DFT results

According to r²SCAN+SOC, W2MoSe4S2 (space group P3m1) (remark: The undoped crystal's own electrons and holes change the coefficient by 10 μV/K or more up to 10¹⁸ per cm³ at 600 K and up to 10¹⁹ at 900 K, and the second set's often at heavier doping and lower temperature too. Those values, of which some even have their sign reversed, hang on the gap, and on giving electrons and holes the same relaxation time. r2SCAN usually makes a gap too narrow. HSE06 gives these bands a gap of 0.84 eV) has an undoped electrical conductivity over relaxation time at 300 K of 1.3e-05 ×10¹⁸ per Ω m s, an undoped electrical conductivity over relaxation time at 600 K of 0.013 ×10¹⁸ per Ω m s and an undoped electrical conductivity over relaxation time at 900 K of 0.15 ×10¹⁸ per Ω m s.
According to HSE06+SOC, Sn2SeS3 (space group Pm) has an undoped electrical conductivity over relaxation time along the best-conducting direction at 900 K of 0.00049 ×10¹⁸ per Ω m s, a second-largest principal value of intrinsic σ/τ at 900 K of 0.00031 ×10¹⁸ per Ω m s and a σ3/τ (undoped, 900 K) of 0.00011 ×10¹⁸ per Ω m s.
At the r²SCAN+SOC level, NaTaN2 (space group R-3m) shows a σaa/τ at zero doping and T = 900 K of 0.0011 ×10¹⁸ per Ω m s and a c-axis electrical conductivity per relaxation time σ/τ of the undoped material at 900 K of 0.00028 ×10¹⁸ per Ω m s.
At the HSE06+SOC level, chalcopyrite magnesium germanium arsenide shows a σaa/τ at zero doping and T = 900 K of 0.00031 ×10¹⁸ per Ω m s and a c-axis electrical conductivity per relaxation time σ/τ of the undoped material at 900 K of 0.00033 ×10¹⁸ per Ω m s.
At the HSE06+SOC level, Zn5Te4S (space group Imm2) shows an undoped electrical conductivity over relaxation time at 900 K of 4.4e-05 ×10¹⁸ per Ω m s.
At the r²SCAN+SOC level, monoclinic barium bismuthate (space group C2/m) (remark: The undoped crystal's own electrons and holes change the coefficient by 10 μV/K or more up to 10¹⁸ per cm³ at 300 K, up to 10²⁰ at 600 K and up to 10²⁰ at 900 K, and the second set's often at heavier doping and lower temperature too. Those values, of which some even have their sign reversed, hang on the gap, and on giving electrons and holes the same relaxation time. r2SCAN usually makes a gap too narrow. HSE06 gives these bands a gap of 0.59 eV) shows a σ3/τ (undoped, 300 K) of 0.036 ×10¹⁸ per Ω m s, a σ3/τ (undoped, 600 K) of 0.95 ×10¹⁸ per Ω m s and a σ3/τ (undoped, 900 K) of 3.5 ×10¹⁸ per Ω m s.
According to r²SCAN+SOC, CdSiSb2 (space group I-42d) (remark: The undoped crystal's own electrons and holes change the coefficient by 10 μV/K or more up to 10¹⁹ per cm³ at 900 K, and the second set's often at heavier doping and lower temperature too. Those values hang on the gap, and on giving electrons and holes the same relaxation time. r2SCAN usually makes a gap too narrow. HSE06 gives these bands a gap of 0.84 eV) has an undoped electrical conductivity over relaxation time at 300 K of 2.7e-05 ×10¹⁸ per Ω m s, an undoped electrical conductivity over relaxation time at 600 K of 0.012 ×10¹⁸ per Ω m s and an undoped electrical conductivity over relaxation time at 900 K of 0.16 ×10¹⁸ per Ω m s.
According to r²SCAN+SOC, Ca6Si2NF (space group Fm-3m) (remark: The undoped crystal's own electrons and holes change the coefficient by 10 μV/K or more up to 10¹⁸ per cm³ at 600 K and up to 10¹⁹ at 900 K, and the second set's often at heavier doping and lower temperature too. Those values hang on the gap, and on giving electrons and holes the same relaxation time. r2SCAN usually makes a gap too narrow. HSE06 gives these bands a gap of 0.66 eV) has an undoped electrical conductivity over relaxation time at 300 K of 0.0015 ×10¹⁸ per Ω m s, an undoped electrical conductivity over relaxation time at 600 K of 0.16 ×10¹⁸ per Ω m s and an undoped electrical conductivity over relaxation time at 900 K of 0.97 ×10¹⁸ per Ω m s.
According to r²SCAN+SOC, Hg2ZnO3 (space group Cmc21) (remark: The undoped crystal's own electrons and holes change the coefficient by 10 μV/K or more up to 10²⁰ per cm³ at 300 K, up to 10²⁰ at 600 K and up to 10²¹ at 900 K, and the second set's often at heavier doping and lower temperature too. Those values, of which some even have their sign reversed, hang on the gap, and on giving electrons and holes the same relaxation time. r2SCAN usually makes a gap too narrow. HSE06 gives these bands a gap of 0.08 eV) has a c-axis electrical conductivity per relaxation time σ/τ of the undoped material at 300 K of 0.71 ×10¹⁸ per Ω m s, a c-axis electrical conductivity per relaxation time σ/τ of the undoped material at 600 K of 2.4 ×10¹⁸ per Ω m s and a c-axis electrical conductivity per relaxation time σ/τ of the undoped material at 900 K of 4.9 ×10¹⁸ per Ω m s.
At the r²SCAN+SOC level, Rb2S3 (rubidium trisulfide) (space group Cmc21) shows an undoped electrical conductivity over relaxation time at 900 K of 0.00068 ×10¹⁸ per Ω m s.
At the r²SCAN+SOC level, Sb8Te9 (space group R-3m) (remark: The undoped crystal's own electrons and holes change the coefficient by 10 μV/K or more up to 10¹⁹ per cm³ at 300 K, up to 10²⁰ at 600 K and up to 10²⁰ at 900 K, and the second set's often at heavier doping and lower temperature too. Those values, of which some even have their sign reversed, hang on the overlap, and on giving electrons and holes the same relaxation time. r2SCAN can close a real gap. HSE06 gives these bands no gap) shows an undoped electrical conductivity over relaxation time at 300 K of 3.5 ×10¹⁸ per Ω m s, an undoped electrical conductivity over relaxation time at 600 K of 5.3 ×10¹⁸ per Ω m s and an undoped electrical conductivity over relaxation time at 900 K of 7.5 ×10¹⁸ per Ω m s.
At the r²SCAN+SOC level, YAgSe2 (space group P-421m) shows an undoped electrical conductivity over relaxation time at 900 K of 0.00081 ×10¹⁸ per Ω m s.
At the r²SCAN+SOC level, CuGaSe2 (copper gallium diselenide) (space group P3m1) (remark: The undoped crystal's own electrons and holes change the coefficient by 10 μV/K or more up to 10²⁰ per cm³ at 300 K, up to 10²¹ at 600 K and up to 10²¹ at 900 K, and the second set's often at heavier doping and lower temperature too. Those values, of which some even have their sign reversed, hang on the overlap, and on giving electrons and holes the same relaxation time. r2SCAN can close a real gap. HSE06 gives these bands no gap) shows an undoped electrical conductivity over relaxation time at 300 K of 20 ×10¹⁸ per Ω m s, an undoped electrical conductivity over relaxation time at 600 K of 25 ×10¹⁸ per Ω m s and an undoped electrical conductivity over relaxation time at 900 K of 31 ×10¹⁸ per Ω m s.
According to r²SCAN+SOC, LiMg2Ga (space group Fm-3m) (remark: The undoped crystal's own electrons and holes change the coefficient by 10 μV/K or more up to 10²¹ per cm³ at 300 K, up to 10²¹ at 600 K and up to 10²¹ at 900 K, and the second set's often at heavier doping and lower temperature too. Those values, of which some even have their sign reversed, hang on the overlap, and on giving electrons and holes the same relaxation time. r2SCAN can close a real gap. HSE06 gives these bands no gap) has an undoped electrical conductivity over relaxation time at 300 K of 290 ×10¹⁸ per Ω m s, an undoped electrical conductivity over relaxation time at 600 K of 290 ×10¹⁸ per Ω m s and an undoped electrical conductivity over relaxation time at 900 K of 300 ×10¹⁸ per Ω m s.
According to HSE06+SOC, AgCuGa2Se4 (space group I-4) has a σaa/τ at zero doping and T = 900 K of 0.0018 ×10¹⁸ per Ω m s and a c-axis electrical conductivity per relaxation time σ/τ of the undoped material at 900 K of 0.0019 ×10¹⁸ per Ω m s.
According to r²SCAN+SOC, GeAs2 (germanium diarsenide) (space group Pbam) (remark: The undoped crystal's own electrons and holes change the coefficient by 10 μV/K or more up to 10¹⁸ per cm³ at 900 K, and the second set's often at heavier doping and lower temperature too. Those values hang on the gap, and on giving electrons and holes the same relaxation time. r2SCAN usually makes a gap too narrow. HSE06 gives these bands a gap of 1.24 eV) has an undoped electrical conductivity over relaxation time at 600 K of 0.00060 ×10¹⁸ per Ω m s and an undoped electrical conductivity over relaxation time at 900 K of 0.027 ×10¹⁸ per Ω m s.